Computed values

When LaNi6Ge4 (P-6m2) is calculated with r²SCAN, the enthalpy of formation is -0.43 eV/atom.
When K2Pd3PtSe6 (R-3m, rhombohedral) is calculated with r²SCAN+rVV10, the enthalpy of formation is -0.70 eV/atom.
When CsKBi2O4 (C2, monoclinic) is calculated with r²SCAN, the enthalpy of formation is -1.45 eV/atom.
We ran r²SCAN on TiPt8Cu2 (C2/m) and found that its enthalpy of formation is -0.40 eV/atom.
When BaAu2Al2 (I4/mmm, tetragonal) is calculated with r²SCAN, the enthalpy of formation is -0.67 eV/atom.
When HfMn4Sn (F-43m, cubic) is calculated with r²SCAN, the enthalpy of formation is -0.09 eV/atom.
When LaNiCu2Zn (Imm2, orthorhombic) is calculated with r²SCAN, the enthalpy of formation is -0.20 eV/atom.
We ran r²SCAN on NdCrAsO (P4/nmm, tetragonal) and found that its enthalpy of formation is -1.96 eV/atom.
We ran r²SCAN on RhPt9Zn2 (P4/mmm) and found that its enthalpy of formation is -0.26 eV/atom.
When ZrNb2Ga4 (I4/mmm, tetragonal) is calculated with r²SCAN, the enthalpy of formation is -0.51 eV/atom.
We ran r²SCAN+rVV10 on Rb3Ac3UTe8 (R-3m, rhombohedral) and found that its enthalpy of formation is -1.57 eV/atom.
When Ba2PaSb3 (C2/m, monoclinic) is calculated with r²SCAN+rVV10, the enthalpy of formation is -1.07 eV/atom.
When Hf6RhSn2 (P-62m, hexagonal) is calculated with r²SCAN, the enthalpy of formation is -0.50 eV/atom.
We ran r²SCAN on K2Ca(SO4)2·H2O (P21/m, monoclinic) and found that its enthalpy of formation is -1.99 eV/atom. When it is measured, the formation enthalpy is -3172 kJ/mol for K2Ca(SO4)2(H2O) (syngenite, 298 K).
We ran r²SCAN on TiIr5 (Cmmm, orthorhombic) and found that its enthalpy of formation is -0.49 eV/atom.
When ScNiCuSi2 (I-4m2, tetragonal) is calculated with r²SCAN, the enthalpy of formation is -0.66 eV/atom.